Q: What does CCSD(T) with measured sublimation enthalpies give for the reaction IrH(PF3)4(g) + 23/3 NH3(g) → Ir(s) + 23/6 N2(g) + 4 PH3(g) + 12 HF(g)?
A: The ΔH_298K for the reaction is 11.62 eV.

Task: estimate the r²SCAN+rVV10 result for polar orthorhombic ZrO2 (space group 29) with cation-site Gd at 6.25% and compensating O vacancies on 1.56% of the O sublattice ((001) film at +2% biaxial strain, one quasi-random Zr30Gd2O63 cell, uniform polarization reversal with oxygen crossing the cation planes, through Pbcm) (remark: this method missed its lab check; real films switch at far lower fields).
Answer: intrinsic coercive field from the maximum slope of the switching path, forward 15.0 MV/cm and theoretical intrinsic coercivity from the steepest slope of the polarization-reversal path, backward 13.7 MV/cm

Q: What does r²SCAN+rVV10 give for boron-doped wurtzite Al0.67Sc0.33N (16.7% of cation sites) ((0001) film at +3% biaxial strain, one quasi-random Al24Sc16B8N48 cell) (remark: not checked against measurements)?
A: The unit-cell dimension a is 3.315 Å and the c is 4.684 Å.

Q: What does LDA give for AbA/CaC/AcA/CbC-stacked 4-layer WSe2 (sites lettered from the bottom, anions in capitals) (remark: not checked against measurements)?
A: The atom-averaged electrostatic potential of layer 2 minus that of layer 1 (counting from the bottom) is 76.6 mV, the atom-averaged electrostatic potential of layer 3 minus that of layer 2 (counting from the bottom) is 0.0 mV and the atom-averaged electrostatic potential of layer 4 minus that of layer 3 (counting from the bottom) is -76.6 mV.

Q: What does r²SCAN on HSE06 geometries give for As on Si's site next to B on Si's site in alpha-quartz SiO2 (space group P3221) (charge +1, spin 1/2, about C1 symmetry, nucleus: O with 1 B at 1.49 Å and 1 Si at 1.70 Å, with the most spin) (remark: HSE06, which gave the structure, may spread the hole too far; in a test radical the isotropic part was over 25% off the all-electron value)?
A: The isotropic ¹⁷O hyperfine constant A_iso is -68.8 MHz and the axial component of the ¹⁷O hyperfine tensor, (A∥ − A_iso)/2 is -81.5 MHz.

Task: estimate the r²SCAN+rVV10 result for a short-circuited capacitor of tetragonal P4mm BaTiO3(001) with VN(001) electrodes (17 cation planes thick, ending in TiO2, rock-salt VN strained to fit the film, abrupt single-domain model, at the interface that the polarization points away from) (remark: not checked against measurements).
Answer: number of contacts from film O to electrode V, normalized by interface area 12.7 per nm², minimum O(film)–V(electrode) interatomic distance d_min 2.03 Å, avg. contact length, film O to electrode V 2.03 Å, number of contacts from film Ti to electrode N, normalized by interface area 6.4 per nm², shortest contact distance between film Ti and electrode N atoms 2.08 Å and avg. contact length, film Ti to electrode N 2.08 Å

Q: What does LC-ωPBE-D3(BJ)/SMD//B3LYP-D4 with no outer waters and a literature proton hydration energy give for the aqueous acid–base equilibrium [RuF3(H2O)3] ⇌ H⁺ + [RuF3(OH)(H2O)2]⁻ (remark: the same calculation in ωB97M-V/SMD missed its lab check; the method's mean absolute error on like measurements is 4.1 log units)?
A: The dissociation constant (pKa, 25 °C) is 8.0.

Task: estimate the optB88-vdW//rev-vdW-DF2 result for the reaction Zn(C2H5)2* → Zn(C2H5)* + C2H5* on Mo(110) precovered with 14.3 Zn per nm² (1.12 nm² cell) (remark: the same calculation in rev-vdW-DF2 missed its lab check on clean surfaces' barriers).
Answer: activation energy from the adsorbed reactant 0.12 eV, TS energy vs. gas-phase reactant -0.61 eV and coverage-induced shift of the transition-state energy from its clean-surface value, both relative to the gas phase 1.09 eV

Q: What does LDA give for perovskite-structured SrTiO3 ((001) film clamped to the lattice of SrVO3, space group I4cm) (remark: not checked against measurements)?
A: The strain energy referenced to the fully relaxed, stress-free cell is 38.0 meV per formula unit, the mean in-plane stress σ∥ (tension positive) is -6.1 GPa and the externally imposed biaxial lattice strain (tension taken as positive) is -2.01 %.

Task: estimate the r²SCAN+rVV10 result for tBuCOOH adsorbed on Co(0001), with a full layer of H in fcc hollows (coverage 1.19 per nm², intact) (remark: not checked against measurements).
Answer: binding energy to the surface (negative if bound) -0.50 eV

Q: What does PBE0-D3(BJ)//ωB97X-D3(BJ) give for the gas-phase dissociative electron attachment e⁻ + GeMeBr3 → GeBr3⁻ + CH3 (remark: not checked against measurements)?
A: The thermochemical threshold at 0 K is -0.66 eV.

Q: What does a mean-field microkinetic model on rev-vdW-DF2 (worse than guessing on published processes) give for thermal ALD of CoSi2 on Si-terminated CoSi2(111) from CoCl2, then Si2H6 (doses: 10 Pa for 2 s then 100 Pa for 10 s, with 5 s purges) (remark: this model missed its lab check; growth from the precursor alone may be false; some by-products' volatility is assumed; saturation is unsure, as dense layers rebuild the surface; self-limited growth, off the film's composition; growth may be false, as a reactant would probably just condense)?
A: The net growth per cycle (GPC) of Co at 100 °C is 8.4 atoms/nm² and the net growth per cycle (GPC) of Si at 100 °C is 10 atoms/nm².

Task: estimate the r²SCAN result for Si (Fd-3m) with Ga on 1.85% of the Si sites (9.2×10²⁰ cm⁻³) (periodic array of neutral dopants, at the undoped r2SCAN lattice) (remark: not checked against measurements).
Answer: calculated lattice-strain contribution to the doping-induced band gap change 0.004 eV

Q: What does r²SCAN+rVV10 give for Mn_2 on monolayer h-BN (lowest flat-lying form)?
A: The minimum intra-cluster Mn-Mn bond length is 2.61 Å, the d_min(N_surf) is 2.45 Å, the Bader net charge on the supported cluster (positive = electron-deficient) is 0.38 e, the net Hirshfeld spin moment of the cluster is 10.0 μB and the cluster–substrate binding energy excluding the relaxation of the detached cluster (positive = bound) is 0.45 eV.

Task: estimate the PBEsol on HSE06 geometries result for Sb on Al's site in α-Al2O3 (space group R-3c) (charge -3, spin 1/2, about C1 symmetry, nucleus: Al with 6 O at 1.82 to 1.99 Å, 4.65 Å from the atom with the most spin) (remark: this charge is never the stable one; the isotropic part lacks core polarization).
Answer: ²⁷Al isotropic hyperfine coupling constant 42.7 MHz and ²⁷Al anisotropic hyperfine constant b (A∥ = a + 2b) 1.64 MHz

Task: estimate the r²SCAN result for La on the Al site in InAl7N8 (space group Cm, monoclinic) (an ordered alloy, on the 2a site with 4 N neighbours at a mean 1.91 Å).
Answer: La–N nearest-neighbour bond length for charge +1 2.28 Å, displacement of La from the lattice site in charge state +1 0.17 Å, La–N nearest-neighbour bond length for charge 0 2.29 Å and displacement of La from the lattice site in charge state 0 0.05 Å